DFT results

Crystal, Case, Functional, Remark, Result
bare (0001)-oriented β-Si₃N₄ surface, "Cl atom (bonded to Si, and to Si of the surface; Cl-Si 2.20 Å, Cl-surface Si 2.26 Å; one of 2 alike) of intact adsorbed SiCl4, coverage 0.67 × 10¹⁴ cm⁻²", PBEsol ΔSCF on r²SCAN+rVV10 geometries, "its lab check passed, but had no case like this; the surface is metastable, as it has a lower form; at best metastable, as a reacted form is lower", "Cl 2p3/2 core-level binding energy (CLBE, from the surface's pre-adsorption vacuum level, aligned to one measured peak) 206.55 eV"
adsorbate-free wurtzite-type ZnO(10-10), "Cl atom (bonded to 2 Zn of the surface; one of 2 alike) of the adsorbed product of the step HfCl3* → HfCl2* + Cl* (earlier: HfCl4 dissociates at its bond to Cl), coverage 0.75 × 10¹⁴ cm⁻²", r²SCAN ΔSCF on r²SCAN+rVV10 geometries, "its lab check passed, but had no case like this; the product may have lower forms", "Cl 2p3/2 core-level binding energy (CLBE, from the surface's pre-adsorption vacuum level, aligned to one measured peak) 204.22 eV"
"SiO₂(0001) (α-quartz, 9.7 geminal silanols/nm²)", "Cl atom (bonded to Al; accepting an H bond from O) of intact adsorbed AlMe2Cl, coverage 0.70 × 10¹⁴ cm⁻²", PBEsol ΔSCF on r²SCAN+rVV10 geometries, "its lab check passed, but had no case like this", "Cl 2p3/2 core-level binding energy (CLBE, from the surface's pre-adsorption vacuum level, aligned to one measured peak) 204.26 eV"
clean RuAl(110), "Cl atom (in Cl2Si; bonded to Si, and to Ru of the surface) of reacted SiCl4 (split into Cl2Si (on Ru) and 2 × Cl (on Al and Ru)), coverage 1.00 × 10¹⁴ cm⁻²", RPBE ΔSCF on r²SCAN+rVV10 geometries, "its lab check passed, but had no case like this; other products may be lower", "Cl 2p3/2 BE (vs. EF, one-point calibration to experiment) 199.28 eV"
"Ru(0001), with a quarter layer of O in hcp hollows (2×2)", "Cl atom (bonded to 3 Ru of the surface) of reacted TiCl4 (split into Cl3Ti (on O and Ru) and Cl (on Ru)), coverage 0.99 per nm²", PBEsol ΔSCF on r²SCAN+rVV10 geometries, "its lab check passed, but had no case like this; other products may be lower", "Cl 2p3/2 BE (vs. EF, one-point calibration to experiment) 198.89 eV"
gaseous germanium tetrachloride (GeCl4), "Cl atom (bonded to Ge; one of 4 alike), in the isolated-molecule limit", HSE06 ΔSCF on r²SCAN+rVV10 geometries, -, "EB(Cl 2p3/2) (E_vac = 0, calibrated to one experimental line) 206.53 eV; chemical shift ΔEb of the chlorine 2p3/2 binding energy relative to chlorine bonded to hydrogen in HCl vapour -0.86 eV"
"bare Si(111), with adatoms and rest atoms (2×2)", "Cl atom (bonded to Si of the surface) of reacted HfCl4 (split into Cl3Hf (on Si) and Cl (on Si)), coverage 0.65 × 10¹⁴ cm⁻²", HSE06 ΔSCF on r²SCAN+rVV10 geometries, "its lab check passed, but had no case like this; the real surface's full reconstruction is left out; other products may be lower", "Cl 2p3/2 core-level binding energy (CLBE, from the surface's pre-adsorption vacuum level, aligned to one measured peak) 203.85 eV"
hydroxylated m-ZrO₂(-111) at a bridging OH coverage of 4.5 nm⁻², "Cl atom (bonded to Zr of the surface; accepting 2 H bonds from O) of reacted SiMe3Cl (split into C3H9Si (on O) and Cl (on Zr)), coverage 0.75 × 10¹⁴ cm⁻²", PBEsol ΔSCF on r²SCAN+rVV10 geometries, "its lab check passed, but had no case like this; other products may be lower", "Cl 2p3/2 core-level binding energy (CLBE, from the surface's pre-adsorption vacuum level, aligned to one measured peak) 202.71 eV"
0.5 ML O(3-fold hollow)/Mo(110)-(2×1), "Cl atom (bonded to Ta; Cl-Ta 2.26 Å; one of 2 alike) of intact adsorbed TaCl5, coverage 0.89 × 10¹⁴ cm⁻²", r²SCAN ΔSCF on r²SCAN+rVV10 geometries, "its lab check passed, but had no case like this; at best metastable, as a reacted form is lower", "Cl 2p3/2 BE (vs. EF, one-point calibration to experiment) 198.91 eV"
"AlN(10-10), with one NH2 on each top Al and one H on each top N", "Cl atom (in CH3AlCl; bonded to Al; accepting 3 H bonds from N) of the adsorbed product of the step N-H* + AlMe2Cl → N-AlMeCl* + CH4, coverage 1.08 per nm²", PBEsol ΔSCF on r²SCAN+rVV10 geometries, "its lab check passed, but had no case like this; the product may have lower forms", "Cl 2p3/2 core-level binding energy (CLBE, from the surface's pre-adsorption vacuum level, aligned to one measured peak) 203.25 eV"
"OH-terminated m-HfO₂(-111) (terminal OH: 2.3 nm⁻², bridging OH: 2.3 nm⁻²)", "Cl atom (bonded to Mo, and to Hf of the surface; Cl-Mo 2.46 Å, Cl-surface Hf 2.72 Å) of intact adsorbed MoOCl4, coverage 0.76 × 10¹⁴ cm⁻²", PBEsol ΔSCF on r²SCAN+rVV10 geometries, "its lab check passed, but had no case like this; partly dissociated, with a bond stretched by over 18%; a bond of the surface opens", "Cl 2p3/2 core-level binding energy (CLBE, from the surface's pre-adsorption vacuum level, aligned to one measured peak) 203.81 eV"
pristine Rh(111), "Cl atom (bonded to 3 Rh of the surface; one of 2 alike) of reacted Cl2 (split into 2 × Cl (on Rh)), coverage 1.01 × 10¹⁴ cm⁻²", r²SCAN ΔSCF on r²SCAN+rVV10 geometries, other products may be lower, "Cl 2p3/2 BE (vs. EF, one-point calibration to experiment) 198.56 eV"
pristine Cu(111), "Cl atom (in ClSn; bonded to Sn, and to 2 Cu of the surface) of reacted SnCl4 (split into Cl2Sn (on Cu) and 2 × Cl (on Cu)), coverage 1.14 × 10¹⁴ cm⁻²", RPBE ΔSCF on r²SCAN+rVV10 geometries, "its lab check passed, but had no case like this; other products may be lower", "Cl 2p3/2 BE (vs. EF, one-point calibration to experiment) 198.33 eV"
bare α-Al2O3(0001), "Cl atom (bonded to Hf) of intact adsorbed HfCl4, coverage 0.73 per nm²", HSE06 ΔSCF on r²SCAN+rVV10 geometries, "its lab check passed, but had no case like this; at best metastable, as a reacted form is lower", "Cl 2p3/2 core-level binding energy (CLBE, from the surface's pre-adsorption vacuum level, aligned to one measured peak) 203.31 eV"
(111)-oriented bixbyite In₂O₃ with a bare surface, "Cl atom (bonded to 3 In of the surface) of reacted MoO2Cl2 (split into ClMoO2 (on In and O) and Cl (on In)), coverage 0.56 × 10¹⁴ cm⁻²", HSE06 ΔSCF on r²SCAN+rVV10 geometries, "its lab check passed, but had no case like this; other products may be lower", "Cl 2p3/2 core-level binding energy (CLBE, from the surface's pre-adsorption vacuum level, aligned to one measured peak) 204.31 eV"
pristine Ir(111), "Cl atom (bonded to Si, and to Ir of the surface) of intact adsorbed SiMe3Cl, coverage 0.98 × 10¹⁴ cm⁻²", r²SCAN ΔSCF on r²SCAN+rVV10 geometries, "its lab check passed, but had no case like this; at best metastable, as a reacted form is lower", "Cl 2p3/2 BE (vs. EF, one-point calibration to experiment) 199.26 eV"
bare anatase TiO2(101), "Cl atom (bonded to Ti of the surface) of the adsorbed product of the step MoO2Cl* → MoO2* + Cl* (earlier: MoO2Cl2 dissociates at its bond to Cl), coverage 0.86 per nm²", r²SCAN ΔSCF on r²SCAN+rVV10 geometries, "its lab check passed, but had no case like this; the product may have lower forms", "Cl 2p3/2 core-level binding energy (CLBE, from the surface's pre-adsorption vacuum level, aligned to one measured peak) 203.08 eV"
bare TiN(100), "Cl atom (bonded to Ta) of intact adsorbed TaCl5, coverage 0.86 per nm²", r²SCAN ΔSCF on r²SCAN+rVV10 geometries, "its lab check passed, but had no case like this; a charge-transfer final state, so the main line may lie higher", "Cl 2p3/2 BE (vs. EF, one-point calibration to experiment) 197.94 eV"
"CoSi₂(111) without adsorbates, its outer trilayer consisting of one Co plane between two Si planes", "Cl atom (bonded to Si and Co of the surface) of reacted SiH3Cl (split into SiH3 (on Co and Si) and Cl (on Co and Si)), coverage 0.91 × 10¹⁴ cm⁻²", r²SCAN ΔSCF on r²SCAN+rVV10 geometries, "its lab check passed, but had no case like this; other products may be lower", "Cl 2p3/2 BE (vs. EF, one-point calibration to experiment) 198.80 eV"
amorphous InGaZnO₄ with 6.9 OH groups/nm², "Cl atom (bonded to Si, and to Zn of the surface) of intact adsorbed Si2Cl6, coverage 0.86 × 10¹⁴ cm⁻²", HSE06 ΔSCF on r²SCAN+rVV10 geometries, "its lab check passed, but had no case like this; one small patch, and a learned potential made the glass; the surface is metastable, as it has a lower form; at best metastable, as a reacted form is lower; a bond of the surface opens", "Cl 2p3/2 core-level binding energy (CLBE, from the surface's pre-adsorption vacuum level, aligned to one measured peak) 203.74 eV"
clean NiAl(110), "Cl atom (bonded to Si) of intact adsorbed SiH3Cl, coverage 1.08 × 10¹⁴ cm⁻²", PBEsol ΔSCF on r²SCAN+rVV10 geometries, "its lab check passed, but had no case like this; partly dissociated, with a bond stretched by over 18%; at best metastable, as a reacted form is lower", "Cl 2p3/2 BE (vs. EF, one-point calibration to experiment) 199.05 eV"
pristine W(110), "Cl atom (in ClMoO2; bonded to Mo, and to W of the surface) of reacted MoO2Cl2 (split into ClMoO2 (on W) and Cl (on W)), coverage 0.88 × 10¹⁴ cm⁻²", RPBE ΔSCF on r²SCAN+rVV10 geometries, "its lab check passed, but had no case like this; other products may be lower", "Cl 2p3/2 BE (vs. EF, one-point calibration to experiment) 198.91 eV"
gaseous tin dichloride (SnCl2), "Cl atom (bonded to Sn; one of 2 alike), in the isolated-molecule limit", RPBE ΔSCF on r²SCAN+rVV10 geometries, -, "EB(Cl 2p3/2) (E_vac = 0, calibrated to one experimental line) 205.08 eV; chemical shift ΔEb of the chlorine 2p3/2 binding energy relative to chlorine bonded to hydrogen in HCl vapour -2.31 eV"
clean NiSi(010) slab (Miller indices referred to the Pnma cell with b shortest), "Cl atom (bonded to Si of the surface) of reacted MoOCl4 (split into Cl3MoO (on Ni and Si) and Cl (on Si)), coverage 0.89 × 10¹⁴ cm⁻²", r²SCAN ΔSCF on r²SCAN+rVV10 geometries, "its lab check passed, but had no case like this; the thin slab distorts; the surface is metastable, as it has a lower form; other products may be lower", "Cl 2p3/2 BE (vs. EF, one-point calibration to experiment) 198.38 eV"